Calculated properties

| formula | space group | system | theory | remark | result |
|---|---|---|---|---|---|
| cubic Ni | Fm-3m | isolated [100] nanowire with a diameter of 0.48 nm, made, 6 atoms in one repeat length | RPBE on rescaled PBEsol geometries | not checked against measurements | energy per atom relative to the bulk crystal at 0 K 1.249 eV atom⁻¹; (E − E$_{bulk}$)/A at 0 K (A the nominal surface area) 2.19 J m-2 |
| Re | P63/mmc | free-standing 0.74 nm diameter [2-1-10] nanowire, 8 atoms per repeat | PBEsol on rescaled r2SCAN geometries | not checked against measurements; partly reconstructed from the ideal cut | energy per atom relative to the bulk crystal at 0 K 1.866 eV atom⁻¹; (E − E$_{bulk}$)/A at 0 K (A the nominal surface area) 3.77 J m-2 |
| OsAl | Pm-3m | free-standing 1.95 nm thick (100) film, 13 atomic layers, both faces Al-terminated | PBEsol on rescaled r2SCAN geometries | not checked against measurements | excess energy with respect to bulk at 0 K with metallic aluminum as the reference for surplus atoms 0.093 eV atom⁻¹; excess energy per unit nominal surface area at 0 K with metallic aluminum as the reference for surplus atoms 1.08 J m-2 |
| tetragonal Os$_{2}$Al$_{3}$ | I4/mmm | isolated [110] nanowire with a diameter of 1.18 nm, made, 35 atoms per unit cell, composition Al$_{21}$Os$_{14}$ | r²SCAN | not checked against measurements; partly reconstructed from the ideal cut; magnetic here, unlike the bulk, perhaps spuriously | energy per atom relative to the bulk crystal at 0 K 0.743 eV atom⁻¹; (E − E$_{bulk}$)/A at 0 K (A the nominal surface area) 2.56 J m-2 |
| tetragonal Al$_{3}$Hf | I4/mmm | isolated [001] nanowire with a diameter of 0.77 nm, made, D0_22, 24-atom repeat unit (Al$_{18}$Hf$_{6}$) | PBEsol on rescaled r2SCAN geometries | not checked against measurements; partly reconstructed from the ideal cut | energy per atom relative to the bulk crystal at 0 K 1.113 eV atom⁻¹; (E − E$_{bulk}$)/A at 0 K (A the nominal surface area) 2.01 J m-2 |
| hexagonal Co | P6$_{3}$/mmc | substrate-free layer, 1.7 nm thick, parallel to the (10-10) plane, 16 atomic layers thick, outermost Co layer on each side 0.71 Å from the subsurface layer before relaxation | RPBE on rescaled PBEsol geometries | not checked against measurements | energy per atom relative to the bulk crystal at 0 K 0.159 eV atom⁻¹; (E − E$_{bulk}$)/A at 0 K (A the nominal surface area) 2.00 J m-2 |
| orthorhombic PdSi | Pnma | substrate-free layer, 1.38 nm thick, parallel to the (010) plane, 8-layer slab | RPBE on rescaled r2SCAN geometries | not checked against measurements | energy per atom relative to the bulk crystal at 0 K 0.154 eV atom⁻¹; (E − E$_{bulk}$)/A at 0 K (A the nominal surface area) 1.13 J m-2 |
| Cu2Al3 | P-3m1 | free-standing 0.74 nm diameter [10-10] nanowire, 21 atoms per repeat, as Al13Cu8 | RPBE on rescaled r2SCAN geometries | not checked against measurements; partly reconstructed from the ideal cut | excess energy with respect to bulk at 0 K with metallic aluminum as the reference for surplus atoms 0.522 eV atom⁻¹; excess energy per unit nominal surface area at 0 K with metallic aluminum as the reference for surplus atoms 1.02 J m-2 |